Simulation summary

Q: What does rev-vdW-DF2 give for the band of the Hf-O stretch of OH bonded to Hf (mixed with the bend of OH bonded to Hf; the 3rd highest in wavenumber of 3 such; 2 modes per cell) at the reacting site before the step Hf-O-H* + TiCl4 → Hf-O-TiCl3* + HCl (earlier: HfCl4 binds at O-H and loses Cl as HCl, then H2O replaces the grafted group's Cl with OH, releasing HCl (three times)) on low-cristobalite SiO2(101) (single-silanol coverage: 4.9 nm⁻²) (1.6 nm² cell) (remark: not checked against measurements)?
A: The IR intensity per cell with the field normal to the surface is 5.3 km/mol.

Task: estimate the DFT (PBEsol) result for the band of the skeletal bend at Co bonded to six C and three Ru (mixed with the skeletal bend at Ru bonded to C, O and 9 Ru; one mode per cell) at the reacting site after the step CoCp(CO)2 → Co(C5H5)(CO)* + CO* on pristine Ru(0001) (1.0 nm² cell) (remark: not checked against measurements; the product may have lower forms).
Answer: IR intensity per cell with the field normal to the surface 5.0 km/mol

Task: estimate the r²SCAN+rVV10 result for the band of the Si-N stretch of NH2 bonded to Hf and Si (mixed with the rock of NH2 bonded to Hf and Si; one mode per cell) at the reacting site after the step N-H* + HfCl4 → N-HfCl3* + HCl on β-Si3N4(10-10) (NH2: 4.5 nm⁻², NH: 4.5 nm⁻²) (1.3 nm² cell) (remark: not checked against measurements; the product may have lower forms).
Answer: IR intensity per cell with the field normal to the surface 4.1 km/mol

Task: estimate the rev-vdW-DF2 result for the band of the scissor of SiH2 bonded to Cl and Si (one mode per cell) at the reacting site before the step SiH2Cl* → SiH* + HCl(g) (at two bonded surface atoms (Si-SiH2Cl and Si-H)) on otherwise H-passivated (110) surface of Si (1.3 nm² cell) (remark: not checked against measurements).
Answer: IR intensity per cell with the field normal to the surface 4.5 km/mol

Q: What does rev-vdW-DF2 give for the band of the C-H stretch of CH3 bonded to C (the higher in wavenumber of 2 such; one mode per cell) at the reacting site after the step O-H* + AlEt3 → O-AlEt2* + C2H6 on hydroxylated (-111) face of monoclinic-phase HfO2 with singly coordinated OH at 2.3 nm⁻² and bridging OH at 2.3 nm⁻² (1.3 nm² cell) (remark: not checked against measurements; the product may have lower forms)?
A: The IR intensity per cell with the field normal to the surface is 19 km/mol.

Task: estimate the DFT (PBEsol) result for the band of the O-H stretch of hydrogen-bonded OH bonded to In and Zn (one mode per cell) at the reacting site before the step O-H* + O-SiH2(NHtBu)* → (O)2SiH2* + tBuNH2 (earlier: SiH2(NHtBu)2 binds at O-H and loses NHtBu as tBuNH2) on amorphous InGaZnO4 surface with 6.9 OH groups per nm² (1.2 nm² cell) (remark: not checked against measurements; one small patch, and a learned potential made the glass).
Answer: IR intensity per cell with the field normal to the surface 5.1 km/mol